According to r2SCAN on HSE06 geometries, a vacancy of O in cubic Y2O3 (space group Ia-3) (charge +1, spin 1/2, about C1 symmetry, nucleus: O with 4 Y at 2.17 to 2.35 Å, 6.23 Å from the atom with the most spin) has a ¹⁷O quadrupole coupling constant of -0.87 MHz and a local spin population from Voronoi analysis of 0.010 electrons.
At the DFT (PBEsol) level, the [1-11] step on the (110) surface of MoSi2 (C11b structure, unreconstructed, one layer high, from the vicinal (3 2 -1) surface with terraces 9.8 Å wide, second lowest-energy edge termination in PBEsol at midway chemical potentials, whose least coordinated atom is Si with 5 neighbours, with 1 more Si atom per period than the crystal and its terraces would have, for the Si atom with 5 neighbours within 3.13 Å) shows an outward relaxation perpendicular to the vicinal surface relative to the bulk-terminated position of 0.10 Å and an average change from bulk in the lengths of bonds to neighboring atoms of 0.6 %.
At the r2SCAN-D4/SMD//B3LYP-D4 level, the aqueous cleavage of the Hf-O bond of Hf(OH)3-OAl(OH)2(H2O) (a cluster model of doped or mixed HfO2) by HCl (microsolvated by 3 additional H2O, c(preassociated etchant) = 1 mol/L, entering ligand first adds to the metal center) (remark: this method missed its lab check; the change with temperature is unreliable; the metal has fewer neighbors than in many solids, so may react far more easily than its film; the metal may hold too few waters; ωB97M-V's barriers on metals are below measured ones; forms with a further bridge, which can be much lower, were left out) shows a base-10 logarithm of the per-bond Eyring rate in s⁻¹ at 80 °C and a pre-associated etchant concentration of 1 mol L⁻¹ of 4.6.
According to optB86b-vdW on r2SCAN geometries, vacancy-mediated migration of Pd in tetragonal Al2Cu (space group I4/mcm) (occupying the Al lattice site, associated with a missing Al atom) (remark: the same calculation in r2SCAN missed its lab check) has a Q at fixed vacancy concentration of 0.59 eV.
At the RPBE//rev-vdW-DF2 level, Ru(CH3NC(CH3)NCH2)(Me-amd)(CO)2 adsorbed on Ru(10-11) (Me-amd: N,N'-dimethylacetamidinate) (remark: the same calculation in rev-vdW-DF2 missed its lab check) shows a formation energy with Ru(s), CH4(g), NH3(g), H2O(g) and H2(g) as reference species of 14.23 eV.
At the ωB97M-V/SMD//B3LYP-D4 with 12 explicit outer waters plus a DLPNO-CCSD(T) correction found without them level, the anation of aqueous [HfCl4(H2O)2] by Cl⁻ to give [HfCl5(H2O)]⁻ and H2O (remark: the same calculation in ωB97M-V/SMD missed its lab check; the method's mean absolute error on like measurements is 2.3 log units) shows a base-10 logarithm of the binding constant K at 25 °C of -3.2.
According to r2SCAN+rVV10, a single Ir adatom at a B-type step on Ir(111) with Ag in every other edge site (remark: the adatom is metastable, as it's lower once it enters or rearranges the surface; the added element's arrangement is assumed) has a first-neighbor distance to Ir at the foot of the step of 2.46 Å, a Bader charge at the step's foot of -0.10 e and an absolute Hirshfeld spin moment at the foot of the step of 0.23 μ_B.
According to r2SCAN+rVV10, the band of the bend of OH bonded to Si (one mode per cell) at the reacting site after the step O-H* + GaMe3 → O-GaMe2* + CH4 on α-cristobalite SiO2(101) with 4.9 single silanols per nm² (1.6 nm² cell) (remark: not checked against measurements; the product may have lower forms) has an IR intensity per cell with the field normal to the surface of 3.5 km/mol.
At the r2SCAN meta-GGA level, dangling bond on a silicon atom with two Si and one O nearest neighbors, in the vicinity of the HfO2/Si(001) interface (0.5 Å into the Si from interface 1, the upper (001) face of Si against HfO2, Fermi level at the VBM of Si, against H2 molecules) (remark: one site in one model; not checked against measurements) shows a formation energy in charge state +1, referenced to the H-passivated site of 1.30 eV, a formation energy in charge state 0, referenced to the H-passivated site of 1.29 eV and a formation energy in charge state -1, referenced to the H-passivated site of 2.07 eV.
According to r2SCAN on HSE06 geometries, a vacancy of In in InGaZnO4 (space group P2/m) (Ga and Zn ordered in rows, charge 0, spin 1/2, on the In site with 6 O at a mean 2.19 Å, about C1 symmetry, nucleus: O with 1 O at 1.31 Å, 1 Zn at 2.22 Å and 1 In at 2.39 Å, 1.31 Å from the atom with the most spin) (remark: the state is in doubt; the sign means little, as η is near 1) has a ¹⁷O quadrupole coupling constant of -14.2 MHz.
According to ωB97X-D3(BJ), the gas-phase reaction Al(CH3)3 + HOSiH2OSiH2OH → Al(OSiH2OSiH2OH)(CH3)2 + CH4 (second reactant: a molecular model of a pair of neighbouring silanols; surface modeled: silica) has a H-O Mayer bond order (longer reacting bond in the second reactant) of 0.93.
At the RPBE//rev-vdW-DF2 level, SiH2N(CH3)2 on the Ni/Si-terminated NiSi(010) surface (b < a < c setting) (remark: the same calculation in rev-vdW-DF2 missed its lab check) shows a formation energy w.r.t. CH4(g) + NH3(g) + SiH4(g) + H2(g) of 1.34 eV.
At the r2SCAN meta-GGA level, C on O's site next to F on O's site in bixbyite In2O3 (space group Ia-3) (charge -1) (remark: such values missed their lab check) shows an initial-state O 1s BE shift vs. pristine bulk (one atom at 2.9 Å from the defect center, lower-valued of 2 distinct environments there) of -0.77 eV, an O 1s BE shift vs. defect-free bulk in the initial-state approximation (single atom 2.9 Å from the defect centre, higher-valued of 2 environments at this distance) of -0.18 eV, an O 1s XPS binding energy shift from the pristine host (initial-state approximation, one atom 3.1 Å away from the defect center) of -0.89 eV, an initial-state O 1s BE shift vs. pristine bulk (one atom at 3.2 Å from the defect center, lower-valued of 2 distinct environments there) of -0.18 eV, an O 1s BE shift vs. defect-free bulk in the initial-state approximation (single atom 3.2 Å from the defect centre, higher-valued of 2 environments at this distance) of -0.08 eV and an O 1s XPS binding energy shift from the pristine host (initial-state approximation, one atom 3.3 Å away from the defect center) of -0.79 eV.
At the r2SCAN meta-GGA level, interstitial H next to interstitial H in θ-Al2O3 (space group C2/m) (charge 0, Cs symmetry) shows a hydrogen–hydrogen bond distance in the defect centre of 0.734 Å and a total spin magnetic moment of 0 μ_B.
According to r2SCAN+rVV10, O-vacancy defect near the interface of an amorphous HfO2 film on amorphous In2O3 (0.5 Å into the amorphous In2O3 from interface 2, total charge 0, reaction: the O vacancy + H2 → 2 H on its cations) (remark: one path at one site in one model; not checked against measurements) has a reverse reaction barrier of 0.37 eV.
At the DD-RSH-CAM level, a Na substitutional on Zr (Na_Zr) in triclinic ZrHfO4 (space group P-1) (atomically ordered alloy) shows a (+/0) charge transition level above the VBM of 1.47 eV, a (+/0) charge transition level below the CBM of 5.04 eV, a (0/-) charge transition level above the VBM of 2.29 eV, a (0/-) charge transition level below the CBM of 4.23 eV, a (-/3-) charge transition level above the VBM of 2.35 eV and a (-/3-) charge transition level below the CBM of 4.16 eV.
At the transition-state theory on ωB97M-V//r2SCAN+rVV10 with a CCSD(T) cluster correction level, the reaction SiH2CH3* + H* → SiH2* + CH4(g) (elimination from an adsorbed fragment; the group's CH3 leaves with the other site's H) at the two atoms of one dimer (Si-SiH2CH3 and Si-H) on otherwise hydrogen-covered silicon (001)-(2×1) surface (surface cell area 2.36 nm²) (remark: not checked against measurements; may be too high, as the path was followed without spin) shows a base-10 logarithm of the barrier-crossing rate constant in s⁻¹ at 400 °C of -10.1, a base-10 logarithm of the barrier-crossing rate constant in s⁻¹ at 600 °C of -4.8, a base-10 logarithm of the barrier-crossing rate constant in s⁻¹ at 800 °C of -1.5 and a base-10 logarithm of the barrier-crossing rate constant in s⁻¹ at 1000 °C of 0.7.
At the r2SCAN+rVV10 level, HfO2 in the tetragonal P42/nmc structure with Ca replacing 6.25% of the cations, charge-balanced by vacancies on 3.12% of the O sites (lattice-matched to the polar phase's (001) plane under 0% biaxial strain, own minimum-energy orientation, cation disorder from a single Hf30Ca2O62 SQS) (remark: not checked against measurements; the tetragonal cell is distorted, and is tetragonal only on average) shows an orientationally averaged ε∞ of 4.62.
According to HISS, interstitial O near the interface of HfO2/SiO2 on Si(001) (1.1 Å into the amorphous SiO2 from interface 1, the upper (001) face of Si against SiO2, bonded to 2 Si at charge 0, bonded to 2 Si at charge -2) (remark: one site in one model; one charge is only metastable; the defect moves or rebonds away from this site; not converged with the cell's size; its depth differs with its charge; the same calculation in HSE06 missed its lab check) has a (0/-1) charge transition level above the Si VBM of 6.01 eV and a (-1/-2) charge transition level above the Si VBM of -3.52 eV.
At the LAK + Boltzmann transport with a constant relaxation time level, tetragonal Rh2KP2 (space group I4/mmm) (structure optimized with r2SCAN) (remark: the same calculation in r2SCAN missed its lab check on Hall coefficients for a constant mean free path; a component's sign depends on the scattering that is assumed; so anisotropic that a polycrystal's value can lie far from the mean; numerically unsure, as it hardly conducts in one direction) shows a low-field ordinary Hall constant at 295 K for a field applied along the a direction (positive if hole-like) of 1.85 ×10⁻¹⁰ m³/C, a 295 K low-field ordinary Hall coefficient (B along c, electrons negative, holes positive) of -5.08 ×10⁻¹⁰ m³/C and an ordinary ⟨RH⟩ (295 K, B → 0, orientation average) of -0.458 ×10⁻¹⁰ m³/C.
According to RPBE//r2SCAN+rVV10, the reaction O-H* + O-Hf(C5H5)(NMe2)2* → (O)2Hf(C5H5)(NMe2)* + HNMe2 (later ligand exchange; following O-H* + HfCp(NMe2)3 → O-Hf(C5H5)(NMe2)2* + HNMe2; the grafted Hf is bonded to one O and one OH of the surface) on amorphous HfO2 with a surface OH concentration of 6.7 per nm² (surface cell area 1.19 nm²) (remark: not checked against measurements; includes a rearrangement after desorption; one patch of a glass that a learned potential made) has a desorption energy of the gaseous product of -0.79 eV.
According to RPBE//r2SCAN+rVV10, the reaction S (adatom) + Si (top layer) → S (top layer) + Si (adatom) (an adatom's exchange into the top layer) on adsorbate-free Si(001)-(2×1) strained biaxially by −3.0% in the surface plane (surface cell area 2.22 nm²) (remark: not checked against measurements) has an Ea of 1.47 eV, an activation energy of the reverse reaction of 0.86 eV and an overall kinetic barrier (largest cumulative energy climb between any state and a later one) of 1.51 eV.
According to r2SCAN+rVV10, Ta(NtBu)(NEt2)3 adsorbed on bare Mo(110) (undissociated, 0.65 molecules/nm²) has a largest C-H bond length change upon adsorption of 0.037 Å.
According to scalar-relativistic r2SCAN, the isolated neutral Li–Sb diatomic system (lowest-lying state found, measured from the free-atom dissociation limit) (remark: not checked against measurements) has a V(r = 0.8 Å) of 83.61 eV, a V(r = 0.9 Å) of 53.21 eV, a V(r = 1 Å) of 34.80 eV, a V(r = 1.1 Å) of 23.44 eV, a V(r = 1.2 Å) of 16.21 eV and a V(r = 1.3 Å) of 11.46 eV.